First-principles data

Q: What does PBEsol on HSE06 geometries give for Ni on La's site in hexagonal La2O3 (P-3m1) (charge -1, spin 1, about C3v symmetry, nucleus: La with 7 O at 2.35 to 2.82 Å, 5.38 Å from the atom with the most spin) (remark: hardly checked against measurements for such a metal; the isotropic part lacks core polarization)?
A: The ¹³⁹La isotropic hyperfine coupling constant is 0.91 MHz and the lanthanum-139 axial hyperfine parameter b (with A∥ = a + 2b) is 0.51 MHz.